formula  symmetry  system  theory  D(E) averaged from about 0.4 eV below to about 0.4 eV above E_F [states/eV per atom]
NiAs-type nickel bismuthide  P6_3/mmc  neutral H interstitial defect, periodic cell with 32 atoms  r2SCAN  0.589